| compound | system | functional | remark | result |
|---|---|---|---|---|
| clean (110)-oriented RuAl surface | Cl atom (bonded to Mo, and to 2 Ru of the surface; one of 2 alike) of intact adsorbed MoOCl4, surface coverage 1.00 nm⁻² | PBEsol ΔSCF on r²SCAN+rVV10 geometries | its lab check passed, but had no case like this; at best metastable, as a reacted form is lower | Cl 2p3/2 XPS peak position on a Fermi-referenced binding-energy scale calibrated with one measured line 198.99 eV |
| hydroxylated α-cristobalite SiO2(101) (single silanols, 4.9 OH/nm²) | Cl atom (bonded to Ga; accepting an H bond from O; one of 3 alike) of intact adsorbed GaCl3, surface coverage 0.61 nm⁻² | PBEsol ΔSCF on r²SCAN+rVV10 geometries | its lab check passed, but had no case like this | Cl 2p3/2 core-level binding energy (CLBE, from the surface's pre-adsorption vacuum level, aligned to one measured peak) 205.06 eV |
| Mo(110), with half a layer of O in threefold hollows (2×1) | Cl atom (bonded to Al) of intact adsorbed AlCl3, coverage 0.89 per nm² | r²SCAN ΔSCF on r²SCAN+rVV10 geometries | its lab check passed, but had no case like this; at best metastable, as a reacted form is lower | Cl 2p3/2 XPS peak position on a Fermi-referenced binding-energy scale calibrated with one measured line 199.45 eV |
| clean (110)-oriented NiAl surface | Cl atom (bonded to Al and 2 Ni of the surface) of reacted Si2Cl6 (split into Cl5Si2 (on Ni) and Cl (on Al and Ni)), surface coverage 1.08 nm⁻² | PBEsol ΔSCF on r²SCAN+rVV10 geometries | its lab check passed, but had no case like this; other products may be lower | Cl 2p3/2 XPS peak position on a Fermi-referenced binding-energy scale calibrated with one measured line 199.00 eV |
| (0001) surface of β-Si3N4 with NH2 and NH coverages of 6.0 and 6.0 nm⁻² | Cl atom (in BCl2H5HfN3; bonded to B; one of 2 alike) of the adsorbed product of the step Hf-N-H* + BCl3 → Hf-N-BCl2* + HCl (earlier: HfCl4 binds at N-H and loses Cl as HCl, then NH3 replaces the grafted group's Cl with NH2, releasing HCl (three times)), surface coverage 0.67 nm⁻² | r²SCAN ΔSCF on r²SCAN+rVV10 geometries | its lab check passed, but had no case like this; the product may have lower forms | Cl 2p3/2 core-level binding energy (CLBE, from the surface's pre-adsorption vacuum level, aligned to one measured peak) 202.20 eV |
| clean (10-10)-oriented AlN surface | Cl atom (in Cl3Si; bonded to Si, and to Al of the surface) of reacted SiCl4 (split into Cl3Si (on Al and N) and Cl (on Al)), surface coverage 1.08 nm⁻² | PBEsol ΔSCF on r²SCAN+rVV10 geometries | its lab check passed, but had no case like this; other products may be lower | Cl 2p3/2 core-level binding energy (CLBE, from the surface's pre-adsorption vacuum level, aligned to one measured peak) 205.44 eV |
| clean (010)-oriented NiSi surface (Pnma convention, b shorter than a and c) | Cl atom (bonded to Si, and to Ni of the surface; one of 2 alike) of intact adsorbed SiHCl3, surface coverage 0.89 nm⁻² | RPBE ΔSCF on r²SCAN+rVV10 geometries | its lab check passed, but had no case like this; the thin slab distorts; the surface is metastable, as it has a lower form; at best metastable, as a reacted form is lower | Cl 2p3/2 XPS peak position on a Fermi-referenced binding-energy scale calibrated with one measured line 198.55 eV |
| (111) surface of iridium with 25% of its fcc hollows occupied by oxygen in a 2×2 superstructure | Cl atom (in Cl3Si; bonded to Si; one of 2 alike) of reacted Si2Cl6 (split into Cl2Si (on Ir and O), Cl3OSi (with O from the slab, on Ir) and Cl (on Ir)), surface coverage 0.98 nm⁻² | RPBE ΔSCF on r²SCAN+rVV10 geometries | its lab check passed, but had no case like this; other products may be lower; a charge-transfer final state, so the main line may lie higher | Cl 2p3/2 XPS peak position on a Fermi-referenced binding-energy scale calibrated with one measured line 200.03 eV |
| clean Ru(0001) | Cl atom (bonded to 3 Ru of the surface; one of 3 alike) of reacted GeCl4 (split into ClGe (on Ru) and 3 × Cl (on Ru)), surface coverage 0.99 nm⁻² | RPBE ΔSCF on r²SCAN+rVV10 geometries | its lab check passed, but had no case like this; other products may be lower | Cl 2p3/2 XPS peak position on a Fermi-referenced binding-energy scale calibrated with one measured line 198.87 eV |
| pristine C54 TiSi2(001) | Cl atom (bonded to Si, and to Ti of the surface) of intact adsorbed SiMe3Cl, surface coverage 0.64 nm⁻² | RPBE ΔSCF on r²SCAN+rVV10 geometries | its lab check passed, but had no case like this; the thin slab distorts; the surface is metastable, as it has a lower form; at best metastable, as a reacted form is lower | Cl 2p3/2 XPS peak position on a Fermi-referenced binding-energy scale calibrated with one measured line 200.69 eV |
| clean Rh(111) | Cl atom (bonded to 3 Rh of the surface) of reacted ClF3 (split into Cl (on Rh) and 3 × F (on Rh)), surface coverage 1.01 nm⁻² | RPBE ΔSCF on r²SCAN+rVV10 geometries | its lab check passed, but had no case like this; other products may be lower | Cl 2p3/2 XPS peak position on a Fermi-referenced binding-energy scale calibrated with one measured line 198.67 eV |
| hydroxylated monoclinic HfO2(-111), with 2.3 terminal OH and 2.3 bridging OH per nm² | Cl atom (bonded to Si; one of 3 alike) of intact adsorbed Si2Cl6, coverage 0.76 per nm² | PBEsol ΔSCF on r²SCAN+rVV10 geometries | its lab check passed, but had no case like this; partly dissociated, with a bond stretched by over 18%; at best metastable, as a reacted form is lower | Cl 2p3/2 core-level binding energy (CLBE, from the surface's pre-adsorption vacuum level, aligned to one measured peak) 204.49 eV |
| hydroxyl-covered wurtzite-type ZnO(0001) bearing 5.6 bridge-bonded OH groups per square nanometer | Cl atom (in Cl3Zr; bonded to Zr) of the adsorbed product of the step O-H* + ZrCl4 → O-ZrCl3* + HCl, surface coverage 0.92 nm⁻² | PBEsol ΔSCF on r²SCAN+rVV10 geometries | its lab check passed, but had no case like this; the slab has an unscreened polarization field; the slab's own field lowers the top's lines by roughly 0.2 eV against the substrate's; the product may have lower forms | Cl 2p3/2 core-level binding energy (CLBE, from the surface's pre-adsorption vacuum level, aligned to one measured peak) 201.85 eV |
| clean (100)-oriented TiN surface | Cl atom (bonded to Ti of the surface) of the adsorbed product of the step SiMe3Cl → SiMe3* + Cl*, surface coverage 0.86 nm⁻² | RPBE ΔSCF on r²SCAN+rVV10 geometries | its lab check passed, but had no case like this; the product may have lower forms | Cl 2p3/2 XPS peak position on a Fermi-referenced binding-energy scale calibrated with one measured line 198.21 eV |
| clean CoSi2(111) surface with Si–Co–Si trilayer termination | Cl atom (in Cl2Si; bonded to Si; one of 2 alike) of reacted SiHCl3 (split into Cl2Si (on Co and Si), H (on Si) and Cl (on Co and Si)), surface coverage 0.91 nm⁻² | r²SCAN ΔSCF on r²SCAN+rVV10 geometries | its lab check passed, but had no case like this; other products may be lower | Cl 2p3/2 XPS peak position on a Fermi-referenced binding-energy scale calibrated with one measured line 199.15 eV |
| pristine (-111) facet of m-ZrO2 | Cl atom (in AlCl2; bonded to Al, and to Zr of the surface) of reacted AlCl3 (split into AlCl2 (on O and Zr) and Cl (on Zr)), surface coverage 0.75 nm⁻² | PBEsol ΔSCF on r²SCAN+rVV10 geometries | its lab check passed, but had no case like this; other products may be lower | Cl 2p3/2 core-level binding energy (CLBE, from the surface's pre-adsorption vacuum level, aligned to one measured peak) 204.31 eV |